Computed values

LaCl2I [P21/m]
functional: HSE
average distance from Cl to its 3 nearest neighbors: 2.962 Å